Relaxed structures from a DFT study of Ni on Ga's site at the As core of the Frank partial of vacancy type in GaAs (F-43m)

They can include metastable forms and reference structures, such as a clean host or a free molecule. Learned potentials proposed many of the starting structures, and made any amorphous part.

The defect in the dipole's cell (As308Ga307Ni, net moment 1 μB), relaxed in r2SCAN:
616
Lattice="21.3215 -21.2769 -1.8854 20.0624 21.2769 1.9412 0 0 16.0337" pbc="T T T"
Ga 10.356 -3.518 -0.063
As 23.968 -11.873 0.05
Ga 26.287 -11.038 0.031
As 26.293 -8.581 0.035
Ga 28.541 -7.616 0.012
As 33.072 -7.457 0.036
Ga 7.897 -6.595 0.031
As 28.516 -5.207 0.025
As 14.845 -4.947 0.034
Ga 24.012 -4.543 0.042
As 7.977 -4.113 0.01
Ga 30.56 -3.881 0.038
Ga 3.362 -2.953 0.023
As 24.105 -2.109 0.042
Ga 29.547 -1.698 0.036
Ga 26.368 -1.223 0.024
As 3.505 -0.468 0.035
As 37.711 -0.356 0.047
As 19.104 -18.342 0.089
Ga 21.491 -17.579 0.092
As 21.581 -15.116 0.07
Ga 23.937 -14.336 0.06
Ga 16.944 -14.098 0.073
As 17 -11.633 0.064
Ga 19.346 -10.947 0.061
Ga 12.431 -10.393 0.069
As 19.38 -8.498 0.058
As 12.448 -7.937 0.076
Ga 21.702 -7.753 0.051
Ga 14.816 -7.377 0.051
Ga 35.277 -6.265 0.054
As 21.712 -5.308 0.052
Ga 17.191 -4.329 0.061
As 35.283 -3.737 0.051
Ga 37.642 -2.853 0.054
As 17.246 -1.913 0.094
Ga 19.559 -1.177 0.068
Ni 12.653 -0.846 0.103
Ga 14.924 1.999 0.203
As 12.605 1.279 0.89
Ga 9.453 7.58 1.794
As 7.349 6.191 1.943
As 14.093 7.641 1.933
As 9.529 10.035 1.88
Ga 11.686 11.332 1.918
Ga 27.454 -14.285 2.042
As 27.472 -11.785 2.044
Ga 29.687 -10.625 2.024
As 29.763 -8.162 2.037
Ga 25.152 -7.765 2.041
As 8.975 -7.54 2.043
Ga 11.325 -6.927 2.046
Ga 31.896 -6.787 2.045
As 25.155 -5.314 2.043
As 11.349 -4.435 2.043
Ga 27.414 -4.387 2.029
As 31.892 -4.276 2.044
Ga 13.747 -4.018 2.014
As 4.524 -3.823 2.022
Ga 6.917 -3.144 2.012
Ga 34.058 -2.937 2.049
As 27.732 -1.955 2.032
As 13.73 -1.592 2.011
As 7.201 -0.633 1.995
As 34.066 -0.306 2.04
Ga 4.828 0.322 2.009
Ga 38.953 0.454 2.048
Ga 31.875 0.995 2.03
As 22.99 1.18 2.049
Ga 25.297 1.956 2.035
As 4.965 2.824 2.009
As 32.155 3.479 2.021
Ga 7.367 3.616 2.02
Ga 34.54 4.034 2.022
As 25.301 4.363 2.026
Ga 27.646 4.932 2.021
Ga 20.83 5.31 2.032
As 34.65 6.521 2.009
As 27.725 7.366 2.005
As 20.849 7.748 1.998
Ga 30.103 7.872 2.005
Ga 23.165 8.491 1.998
Ga 16.337 8.575 1.97
As 30.125 10.33 1.993
As 23.199 10.937 1.982
As 16.309 11.018 1.954
Ga 25.541 11.627 1.986
Ga 18.614 11.862 1.966
As 25.589 14.08 1.972
As 18.641 14.319 1.955
Ga 20.981 15.105 1.964
As 21.051 17.565 1.955
As 22.679 -18.406 2.101
Ga 17.936 -17.49 2.092
As 25.115 -15.146 2.068
As 18.061 -15.01 2.077
Ga 20.422 -14.276 2.075
As 20.479 -11.813 2.064
As 13.547 -11.329 2.063
Ga 22.815 -11.043 2.056
Ga 15.899 -10.709 2.067
As 22.843 -8.586 2.052
As 15.924 -8.258 2.064
Ga 18.272 -7.62 2.063
As 18.298 -5.184 2.066
Ga 20.611 -4.453 2.059
As 20.69 -2.016 2.064
Ga 22.997 -1.248 2.051
Ga 16.123 -1.075 2.105
As 16.273 1.313 2.098
Ga 18.536 2.1 2.066
As 18.543 4.525 2.059
Ga 13.986 5.249 2.159
As 11.558 4.763 2.561
As 12.746 1.554 3.391
As 10.838 6.901 3.665
Ga 12.9 8.277 3.914
As 12.894 10.709 3.929
As 15.152 14.246 3.946
As 17.507 17.597 3.947
As 19.972 20.877 3.944
Ga 26.274 -11.037 4.049
Ga 12.44 -10.376 4.049
As 26.284 -8.578 4.049
As 12.453 -7.919 4.028
Ga 28.517 -7.582 4.032
As 33.079 -7.474 4.047
Ga 7.869 -6.619 4.047
As 28.502 -5.184 4.041
As 7.915 -4.145 4.046
Ga 30.558 -3.879 4.046
Ga 3.364 -2.955 4.018
Ga 29.545 -1.696 4.02
Ga 26.372 -1.228 4.047
As 3.51 -0.471 3.989
Ga 1.167 0.397 3.99
As 30.534 0.502 4.039
Ga 35.36 0.515 4.035
As 26.4 1.153 4.049
Ga 15.065 2.12 4.029
As 8.537 2.62 4.049
As 35.616 3.048 4.03
Ga 3.747 3.654 3.997
As 28.735 4.122 4.045
As 21.916 4.457 4.044
Ga 31.123 4.484 4.037
Ga 24.223 5.199 4.046
As 31.21 6.943 4.014
Ga 33.574 7.487 4.015
As 24.275 7.63 4.003
As 17.442 7.782 3.996
Ga 26.615 8.289 3.987
Ga 19.738 8.59 4.004
As 26.65 10.725 3.983
As 19.754 11.038 3.978
Ga 29.024 11.272 3.992
Ga 15.134 11.768 3.957
Ga 22.081 11.804 3.983
As 22.13 14.26 3.97
Ga 24.485 14.981 3.977
Ga 17.47 15.127 3.957
Ga 19.877 18.399 3.954
As 19.106 -18.344 4.099
Ga 21.493 -17.583 4.105
As 21.579 -15.119 4.083
Ga 23.934 -14.34 4.075
Ga 16.942 -14.104 4.078
As 23.961 -11.876 4.063
As 17.001 -11.638 4.067
Ga 19.347 -10.949 4.068
As 19.383 -8.499 4.065
Ga 21.705 -7.754 4.058
Ga 14.812 -7.335 4.059
Ga 35.279 -6.268 4.06
As 21.716 -5.309 4.06
As 14.837 -4.888 4.053
Ga 24.016 -4.544 4.05
Ga 17.196 -4.323 4.073
As 35.284 -3.739 4.05
Ga 37.641 -2.852 4.062
As 24.108 -2.11 4.056
As 17.266 -1.907 4.089
Ga 19.574 -1.164 4.065
Ga 12.724 -0.747 4.127
As 37.71 -0.355 4.051
Ga 8.252 0.114 4.135
As 19.564 1.266 4.099
Ga 21.863 2.022 4.054
As 15.179 4.51 4.112
Ga 17.439 5.351 4.062
Ga 10.285 -3.617 4.153
Ga 10.994 3.12 4.267
As 10.366 -1.199 4.807
Ga 28.614 1.832 4.801
Ga 9.559 7.316 5.806
As 9.602 9.868 5.84
As 7.344 6.148 5.907
As 13.992 7.52 5.949
Ga 11.689 11.304 5.933
As 27.488 -11.803 6.039
Ga 29.718 -10.671 5.964
As 29.777 -8.192 6.008
Ga 31.896 -6.788 6.043
Ga 27.413 -4.378 6.049
As 31.893 -4.274 6.049
As 4.474 -3.846 6.033
Ga 6.842 -3.163 6.049
As 34.127 -0.338 6.048
Ga 4.667 0.339 6.024
Ga 31.935 0.874 6.04
Ga 25.224 1.917 6.043
As 4.948 2.822 6.001
As 32.152 3.416 6.029
Ga 7.369 3.603 6.026
Ga 34.525 4.024 6.032
As 25.343 4.347 6.032
Ga 27.672 5.069 6.026
As 34.647 6.513 6.021
As 27.712 7.467 6.011
As 20.86 7.737 6.004
Ga 30.107 7.895 6.011
Ga 16.249 8.514 5.989
Ga 23.171 8.487 6.006
As 30.135 10.35 6
As 23.194 10.929 5.99
As 16.285 10.977 5.967
Ga 25.538 11.596 5.994
Ga 18.595 11.843 5.978
As 25.572 14.05 5.984
As 18.632 14.306 5.964
Ga 20.976 15.098 5.969
As 21.051 17.561 5.957
As 22.69 -18.406 6.114
Ga 17.934 -17.49 6.099
As 25.134 -15.147 6.076
As 18.058 -15.01 6.085
Ga 20.417 -14.276 6.083
Ga 27.49 -14.309 6.053
As 20.477 -11.813 6.073
As 13.537 -11.308 6.067
Ga 22.811 -11.041 6.067
Ga 15.896 -10.716 6.065
As 22.841 -8.583 6.063
As 15.922 -8.268 6.054
Ga 25.15 -7.76 6.054
As 8.977 -7.564 6.05
Ga 18.27 -7.626 6.069
Ga 11.362 -7.08 6.062
As 25.155 -5.309 6.056
As 18.297 -5.193 6.073
As 11.415 -4.652 6.061
Ga 20.609 -4.458 6.064
Ga 13.75 -3.997 6.077
Ga 34.074 -2.954 6.056
As 20.672 -2.024 6.075
As 27.748 -1.949 6.05
As 13.855 -1.552 6.139
Ga 22.981 -1.257 6.061
Ga 16.207 -1.032 6.099
As 6.926 -0.633 6.07
Ga 38.96 0.451 6.056
As 22.946 1.17 6.056
As 16.056 1.37 6.144
Ga 18.39 2.11 6.089
As 18.51 4.536 6.085
Ga 13.897 5.072 6.093
Ga 20.81 5.295 6.051
As 12.11 3.422 6.39
As 10.385 -1.181 7.335
Ga 28.614 1.834 7.275
As 10.713 6.84 7.86
Ga 12.831 8.193 7.95
As 12.878 10.655 7.943
Ga 26.287 -11.038 8.047
Ga 28.541 -7.616 8.027
As 28.516 -5.207 8.041
As 7.918 -4.167 8.034
Ga 10.283 -3.616 7.966
Ga 3.355 -2.956 8.039
Ga 26.367 -1.222 8.044
Ga 8.331 0.204 7.954
Ga 1.159 0.398 8.03
As 30.533 0.502 8.038
As 26.4 1.158 8.038
As 35.615 3.045 8.037
Ga 3.767 3.654 8.007
As 28.734 4.129 8.014
As 21.922 4.451 8.049
Ga 31.123 4.486 8.017
Ga 24.226 5.194 8.02
As 31.209 6.946 8.014
Ga 33.57 7.502 8.018
As 24.27 7.625 8.016
As 17.445 7.776 7.991
Ga 26.61 8.279 8.033
Ga 19.74 8.583 7.998
As 26.641 10.713 8.01
As 19.75 11.03 7.984
Ga 29.013 11.257 8.003
Ga 15.113 11.753 7.963
Ga 22.075 11.794 7.99
As 15.145 14.239 7.955
As 22.115 14.249 7.978
Ga 24.464 14.962 7.982
Ga 17.466 15.125 7.964
As 17.508 17.598 7.954
Ga 19.882 18.402 7.96
As 19.996 20.88 7.95
As 19.104 -18.343 8.106
Ga 21.491 -17.58 8.109
As 21.58 -15.117 8.087
Ga 23.937 -14.336 8.076
Ga 16.943 -14.098 8.086
As 23.968 -11.873 8.066
As 16.999 -11.632 8.074
Ga 19.346 -10.948 8.076
Ga 12.43 -10.399 8.084
As 26.293 -8.581 8.051
As 19.381 -8.499 8.073
As 12.448 -7.946 8.09
Ga 21.702 -7.753 8.067
As 33.074 -7.463 8.054
Ga 14.816 -7.386 8.059
Ga 7.868 -6.636 8.051
Ga 35.278 -6.267 8.072
As 21.713 -5.308 8.068
As 14.85 -4.954 8.052
Ga 24.013 -4.542 8.059
Ga 17.196 -4.328 8.077
Ga 30.56 -3.882 8.055
As 35.284 -3.739 8.068
Ga 37.643 -2.854 8.072
As 24.104 -2.107 8.064
As 17.253 -1.911 8.112
Ga 29.547 -1.698 8.052
Ga 19.565 -1.174 8.091
Ga 12.702 -0.593 8.117
As 3.494 -0.47 8.05
As 37.712 -0.357 8.064
Ga 35.361 0.513 8.06
As 19.569 1.257 8.061
Ga 21.865 2.017 8.062
As 8.582 2.818 8.05
As 15.105 4.517 8.14
Ga 17.382 5.346 8.093
Ga 14.949 2.113 8.247
Ga 10.734 4.325 8.186
As 12.593 1.734 8.915
Ga 9.473 7.561 9.81
As 9.536 10.02 9.898
Ga 11.689 11.325 9.938
Ga 29.687 -10.626 10.034
Ga 27.414 -4.386 10.045
As 4.504 -3.835 10.041
Ga 6.893 -3.167 10.037
As 27.732 -1.955 10.049
As 7.159 -0.652 10.02
Ga 4.808 0.318 10.028
Ga 31.875 0.995 10.046
As 4.97 2.82 10.028
As 32.155 3.479 10.037
Ga 7.378 3.609 10.041
Ga 34.54 4.034 10.038
As 25.298 4.362 10.045
Ga 27.643 4.931 10.039
As 7.357 6.184 9.959
As 34.649 6.521 10.024
As 27.722 7.364 10.022
As 14.091 7.644 9.956
As 20.842 7.741 10.015
Ga 30.101 7.869 10.021
Ga 23.157 8.481 10.016
Ga 16.335 8.577 9.99
As 30.124 10.326 10.009
As 23.187 10.924 9.999
As 16.308 11.019 9.973
Ga 25.527 11.608 10.003
Ga 18.613 11.863 9.984
As 25.564 14.055 9.989
As 18.639 14.319 9.973
Ga 20.979 15.103 9.981
As 21.046 17.563 9.971
As 22.679 -18.407 10.117
Ga 17.935 -17.489 10.108
As 25.115 -15.147 10.083
As 18.059 -15.009 10.092
Ga 20.421 -14.276 10.091
Ga 27.455 -14.287 10.053
As 20.478 -11.813 10.081
As 27.472 -11.786 10.058
As 13.546 -11.333 10.079
Ga 22.813 -11.043 10.072
Ga 15.9 -10.718 10.079
As 22.842 -8.586 10.069
As 15.925 -8.271 10.073
As 29.763 -8.162 10.05
Ga 25.152 -7.765 10.057
As 8.96 -7.565 10.062
Ga 18.271 -7.625 10.078
Ga 11.312 -6.966 10.065
Ga 31.897 -6.788 10.061
As 25.155 -5.314 10.06
As 18.301 -5.189 10.079
As 11.329 -4.487 10.061
Ga 20.612 -4.454 10.075
As 31.893 -4.277 10.06
Ga 13.736 -4.117 10.058
Ga 34.059 -2.937 10.065
As 20.682 -2.018 10.09
As 13.716 -1.722 10.086
Ga 22.99 -1.248 10.073
Ga 16.088 -1.086 10.104
As 34.067 -0.307 10.057
Ga 38.953 0.453 10.066
As 22.988 1.179 10.067
As 16.255 1.307 10.116
Ga 25.295 1.954 10.053
Ga 18.52 2.09 10.086
As 18.531 4.519 10.074
Ga 20.82 5.301 10.051
Ga 13.986 5.251 10.171
As 11.566 4.729 10.598
As 12.739 1.474 11.427
As 10.844 6.878 11.693
Ga 12.896 8.265 11.939
Ga 28.516 -7.582 12.046
Ga 3.36 -2.958 12.041
Ga 29.546 -1.696 12.035
As 3.508 -0.474 12.014
Ga 1.167 0.396 12.011
Ga 15.032 2.094 12.05
As 35.615 3.049 12.046
Ga 3.748 3.652 12.012
As 31.209 6.941 12.031
Ga 33.573 7.485 12.032
As 24.267 7.621 12.021
As 17.434 7.769 12.015
Ga 26.607 8.277 12.005
Ga 19.73 8.58 12.021
As 12.894 10.7 11.951
As 26.64 10.711 12.001
As 19.747 11.029 11.996
Ga 29.014 11.253 12.011
Ga 15.132 11.763 11.977
Ga 22.073 11.795 12.001
As 15.151 14.242 11.965
As 22.12 14.251 11.988
Ga 24.473 14.969 11.995
Ga 17.469 15.125 11.975
As 17.506 17.595 11.965
Ga 19.875 18.398 11.972
As 19.971 20.876 11.963
As 19.105 -18.343 12.116
Ga 21.492 -17.583 12.121
As 21.578 -15.119 12.099
Ga 23.933 -14.34 12.09
Ga 16.942 -14.104 12.095
As 23.96 -11.875 12.079
As 17 -11.639 12.085
Ga 26.273 -11.038 12.063
Ga 19.346 -10.95 12.085
Ga 12.435 -10.388 12.069
As 26.283 -8.579 12.064
As 19.382 -8.5 12.082
As 12.448 -7.935 12.051
Ga 21.704 -7.755 12.075
As 33.077 -7.472 12.064
Ga 14.816 -7.383 12.082
Ga 7.856 -6.636 12.065
Ga 35.278 -6.268 12.077
As 21.715 -5.311 12.077
As 28.502 -5.184 12.057
As 14.849 -4.954 12.072
Ga 24.016 -4.545 12.067
Ga 17.193 -4.333 12.082
As 7.898 -4.166 12.062
Ga 30.558 -3.878 12.061
As 35.283 -3.739 12.068
Ga 37.641 -2.852 12.079
As 24.107 -2.112 12.074
As 17.222 -1.916 12.105
Ga 19.54 -1.174 12.087
Ga 26.371 -1.229 12.064
As 37.71 -0.355 12.069
Ga 8.249 0.108 12.132
As 30.535 0.502 12.056
Ga 35.36 0.516 12.052
As 26.399 1.152 12.066
As 19.556 1.256 12.115
Ga 21.855 2.014 12.073
As 8.555 2.612 12.07
As 28.735 4.121 12.061
As 21.905 4.449 12.064
As 15.161 4.487 12.131
Ga 31.122 4.483 12.054
Ga 24.213 5.191 12.065
Ga 17.421 5.335 12.079
Ga 10.268 -3.652 12.161
Ga 12.704 -0.829 12.154
Ga 11.033 3.065 12.323
As 10.334 -1.233 12.748
Ga 28.613 1.83 12.818
Ga 9.548 7.327 13.806
As 7.34 6.149 13.92
As 9.596 9.876 13.855
Ga 11.686 11.307 13.949
Ga 29.712 -10.664 13.977
As 29.774 -8.187 14.023
Ga 4.682 0.338 14.044
As 4.95 2.823 14.017
As 32.152 3.415 14.046
Ga 7.371 3.602 14.035
Ga 34.525 4.024 14.049
As 25.34 4.343 14.049
Ga 27.67 5.065 14.043
As 34.647 6.513 14.039
As 13.989 7.498 13.974
As 27.708 7.462 14.029
As 20.849 7.725 14.021
Ga 30.104 7.888 14.029
Ga 16.244 8.499 14.01
Ga 23.162 8.477 14.024
As 30.131 10.34 14.019
As 23.185 10.919 14.007
As 16.282 10.966 13.987
Ga 25.529 11.585 14.011
Ga 18.591 11.836 13.997
As 25.56 14.037 14.001
As 18.629 14.301 13.983
Ga 20.972 15.094 13.989
As 21.048 17.558 13.977
As 22.69 -18.405 14.129
Ga 17.934 -17.488 14.117
As 25.132 -15.146 14.091
As 18.057 -15.008 14.103
Ga 20.417 -14.275 14.1
Ga 27.486 -14.307 14.066
As 20.476 -11.812 14.091
As 27.486 -11.801 14.055
As 13.536 -11.31 14.088
Ga 22.81 -11.041 14.083
Ga 15.897 -10.724 14.09
As 22.841 -8.583 14.08
As 15.924 -8.28 14.084
Ga 25.15 -7.761 14.07
As 8.973 -7.568 14.067
Ga 18.269 -7.627 14.086
Ga 11.355 -7.084 14.082
Ga 31.894 -6.783 14.058
As 25.155 -5.311 14.073
As 18.293 -5.194 14.088
As 11.413 -4.66 14.074
Ga 20.605 -4.462 14.081
Ga 27.413 -4.379 14.066
As 31.892 -4.27 14.066
Ga 13.755 -4.03 14.063
As 4.482 -3.844 14.052
Ga 6.852 -3.153 14.066
Ga 34.073 -2.952 14.072
As 20.664 -2.028 14.087
As 27.75 -1.95 14.065
Ga 22.974 -1.26 14.075
Ga 16.122 -1.087 14.131
As 6.949 -0.628 14.088
As 34.127 -0.337 14.065
Ga 38.961 0.452 14.074
Ga 31.934 0.874 14.056
As 22.944 1.167 14.072
As 16.045 1.323 14.144
Ga 25.223 1.914 14.06
Ga 18.377 2.088 14.104
As 18.49 4.515 14.104
Ga 13.884 5.044 14.123
Ga 20.793 5.282 14.071
As 13.762 -1.608 14.224
As 12.112 3.39 14.48
As 10.529 -1.061 15.269
Ga 28.614 1.832 15.292
Ga 8.4 0.219 15.949
As 10.688 6.873 15.871
Ga 1.166 0.399 16.047
Ga 3.766 3.654 16.02
As 28.734 4.127 16.031
Ga 31.123 4.485 16.035
Ga 24.225 5.193 16.036
As 31.209 6.944 16.032
Ga 33.57 7.5 16.037
As 24.268 7.623 16.032
As 17.428 7.739 16.01
Ga 12.829 8.194 15.965
Ga 19.726 8.563 16.015
As 12.874 10.656 15.96
As 26.638 10.711 16.027
As 19.744 11.016 16.001
Ga 29.01 11.253 16.022
Ga 15.112 11.751 15.98
Ga 22.07 11.788 16.008
As 15.144 14.238 15.972
As 22.115 14.244 15.996
Ga 24.466 14.963 16
Ga 17.466 15.124 15.982
As 17.508 17.597 15.972
Ga 19.882 18.401 15.979
As 19.996 20.88 15.97
As 30.533 0.502 16.055
Ga 35.36 0.514 16.077
As 26.401 1.157 16.054
As 19.569 1.253 16.075
Ga 21.866 2.015 16.077
As 8.585 2.842 16.068
As 35.615 3.046 16.054
As 21.921 4.449 16.064
Ga 17.349 5.296 16.119
Ga 26.608 8.278 16.05
Ga 10.708 4.388 16.194
As 15.06 4.431 16.174
